{"compound": "SrC2O2N2 (strontium cyanate)", "space_group": "R3c, #161", "method": "DFT-r2SCAN", "Fröhlich coupling constant α for electrons": 8.10, "hole polaron coupling constant (Froehlich alpha)": 11.0, "mean polar LO phonon energy [meV]": 36}